Computed values

We ran r2SCAN+rVV10 on HNMe2 adsorbed on bare zinc-blende ZnS(110) (coverage 0.82 × 10¹⁴ cm⁻², molecular state) (remark: this method missed its lab check) and found that its adsorption energy (negative if bound) is -1.48 eV.
We ran LC-ωPBE-D3(BJ)/SMD//B3LYP-D4 on water-induced Ge–O bond scission in aqueous Ge(OH)3-OGe(OH)3 (a molecular model of GeO2) (no explicit water beyond the model, etchant concentration 1 mol·L⁻¹, direct mechanism, no adduct formed) (remark: this method missed its lab check; the change with temperature is unreliable) and found that its decadic logarithm of the Eyring–Polanyi rate per bond in s⁻¹ at 80 °C in neat water is -4.0 and its decadic logarithm of the Eyring–Polanyi rate per bond in s⁻¹ at 160 °C in neat water is -1.9.
We ran LAK on r2SCAN geometries on the O atom (of those within 4 Å) whose 1s level changes most at an O vacancy (charge 0) in amorphous multicomponent oxide with In, Ga and Zn cations in a mole ratio of 1:1:4 (remark: such values missed their lab check; a learned potential made the glass; some sites may ionize in a larger cell; some sites include a lasting rearrangement of the glass) and found that its ¹⁷O quadrupole coupling constant magnitude C_Q averaged over the 3 sites where the ¹⁷O bonds to 1 In, 1 Ga and 2 Zn is 2.56 MHz and its mean magnitude of the nuclear quadrupole coupling constant C_Q of ¹⁷O over the 5 sites bonded to 4 Zn is 1.83 MHz.
We ran CCSD(T)//ωB97X-D3(BJ) on the gas-phase dissociative ionization e⁻ + RhCp(OH2) → RhCp + H2O⁺ + 2 e⁻ (remark: not checked against measurements) and found that its thermodynamic threshold (T = 0 K) is 13.18 eV.
When a Zn atom (bonded to 4 O; 2.65 Å from the defect) at interstitial H (charge -1; as H on metal; nearest metals Ga at 1.7 Å, Ga at 1.8 Å, Zn at 2.7 Å, Zn at 3.0 Å and Ga at 3.1 Å) in non-crystalline Ga-Zn oxide of metal composition Ga:Zn = 2:1 is calculated with HSE06 on r2SCAN geometries (remark: such values missed their lab check; a learned potential made the glass; usually not the lowest form at this charge), the C_Q(⁶⁷Zn) is 23.6 MHz.
We ran rev-vdW-DF2 on Co(CH3CH(CH3)NC(CH2)NCH(CH3)CH3) adsorbate on CoSi2(110) with mixed Co/Si termination and found that its max. C-N bond length (adsorbate) is 1.51 Å.
We ran GGA-PBEsol on B in place of Si at the CSL interface of tetragonal MoSi2(110) with body-centered cubic Ta(110) (one solute per 1.06 nm² of interface, lattice-matched at 3:7 surface cells with a 24.7° twist, mismatch strain of 1.4% and -3.1% taken up by Ta) (remark: not checked against measurements; an idealized interface, with no sites tried inside the Ta; the solute relaxes over 1 Å off that site) and found that its E_seg at the most stable segregation site, relative to a substitutional site in bulk MoSi2 (negative if bound) is -0.01 eV.
When a C_i center in β-Ga2O3 (charge +1, spin 1/2, about C1 symmetry, nucleus: Ga with 6 O at 1.91 to 2.10 Å, 2.76 Å from the atom with the most spin) is calculated with HSE (remark: this charge is never the stable one; the isotropic part lacks core polarization), the principal value of A(⁶⁹Ga) closest to zero is 80.1 MHz, the intermediate-magnitude principal value of the ⁶⁹Ga hyperfine tensor is 81.2 MHz and the largest-magnitude principal value of the ⁶⁹Ga hyperfine tensor is 87.2 MHz.
We ran LAK on r2SCAN geometries on β-Ga2O3 (C2/m) with Re on 4.17% of the Ga sites (1.6×10²¹ cm⁻³) (periodic array of neutral dopants, site beside 6 O, at the undoped r2SCAN lattice, site symmetry m, no spin-orbit coupling) (remark: the same calculation in HSE06 missed its lab check; dopant states pin the Fermi level, so the carrier count is an estimate) and found that its E_F − E_V is 3.901 eV and its absorption-edge blueshift is 0.654 eV.
When an extra F atom in amorphous Ti42C17N41 (mean over cells, without zero-point energy) is calculated with RPBE on rescaled r2SCAN geometries (remark: not checked against measurements; a site's energy may be too low, if the glass itself settled; a cell of the glass isn't fully settled; the settled glass's own saddles weren't calculated, which makes the barrier unsure; a most stable site has a host atom moved to another place, and a lower one may have been missed; the glass itself settled at a site, which makes this unsure; for H in metallic glasses such barriers are mostly above the measured ones; a learned potential made the glass), the diffusion barrier is 2.48 eV.
We ran r²SCAN on Ru migration by the vacancy mechanism in Ni2Al3 (space group P-3m1) (on Ni's site, paired with a vacancy of Ni, rich limits set by the pure elements or spontaneous vacancies, ignoring other compounds) (remark: this method missed its lab check; the whole cell distorts, so it may depend on the cell's size; diffusion in real samples may be far faster) and found that its activation energy of diffusion with equilibrium vacancies, Ni-rich is 4.61 eV and its activation energy of diffusion with equilibrium vacancies, Al-rich is 3.01 eV.
When the reaction CHOH* → HCO* + H* on Al/Cu-terminated θ-CuAl2(101) is calculated with harmonic transition-state theory on rev-vdW-DF2 (remark: this method missed its lab check on barriers; the surface itself rearranges), the log10 of the site-normalized backward rate constant in s⁻¹ at unit coverages, 300 °C is 3.1.